Simulation summary

According to r2SCAN, I(C) in diamond (C) (charge +2, 1 unpaired electron) has a nearest-neighbor I–C distance of 1.91 angstrom, a bond-stretching force constant k between I and its nearest C neighbor of 21.9 eV/Å², a d(I–C) for the 2nd–3rd nearest C atoms of 1.92 angstrom, a k_stretch(I–C) for the 2nd–3rd closest C atoms to I of 19.2 eV/Å², a 4th shortest I–C interatomic distance of 1.94 angstrom and a spring constant along the line from iodine to the 4th closest carbon atom of 21.8 eV/Å².